{"compound": "Sc3PtNi2", "space_group": "P4/mmm", "method": "hybrid DFT (HSE06)", "calculated energy gap [eV]": 0.00}
{"compound": "Sc2InAl2GaN6", "space_group": "Pm", "method": "DFT (PBEsol)", "K_0 [GPa]": 219}
{"compound": "GaAl4P2As3", "space_group": "I-4m2", "system": "+1.5% uniaxial strain along [110]", "method": "DFT (PBEsol)", "static dielectric constant": 11.7}
{"compound": "LuInSe2", "space_group": "R3m", "system": "(0001) plane strained biaxially by -0.5%", "method": "DFT (PBEsol)", "strain energy per atom [meV atom⁻¹]": 0.325, "mean in-plane stress σ_∥ (positive = tensile) [GPa]": -0.398}
{"compound": "SnGe3Si6", "space_group": "I-4m2", "method": "vdW-DF2", "formation energy per atom [eV per atom]": 0.10}
{"compound": "Mg2Si2PSb3", "space_group": "C2", "method": "OFR2", "m_e* [mₑ]": 0.29}
{"compound": "Sc5Cr", "space_group": "Cmmm", "method": "PET-OMat-S (machine-learned potential)", "remark": "not the ground state", "average volume per atom [A^3/atom]": 22.5}
{"compound": "MnIn", "space_group": "P6/mmm", "method": "PBEsol+DMFT", "largest local d moment surviving at long times in the paramagnet [μB]": 3.431, "largest instantaneous d-shell magnetic moment [μB]": 3.596}
{"compound": "ZnHgS2", "space_group": "Pmn21", "method": "hybrid DFT (HSE06)", "calculated energy gap [eV]": 1.51}
{"compound": "LaRu2GeP", "space_group": "I4mm", "method": "vdW-DF-C09", "average volume per atom [A^3/atom]": 17.6}
{"compound": "Mg2Cd3S3Te2", "space_group": "R3m", "system": "[11-20] axis strained uniaxially by -0.8%", "method": "hybrid DFT (HSE06)", "calculated direct gap E_g,dir [eV]": 0.995, "strain energy per atom [meV atom⁻¹]": 0.278, "longitudinal stress in uniaxial tension (+) or compression (−) [GPa]": -0.395}
{"compound": "MoCuAl2", "space_group": "P4/mmm", "method": "SevenNet-l3i5 (machine-learned potential)", "remark": "without LO-TO splitting", "top zone-centre optical mode [cm^-1]": 343}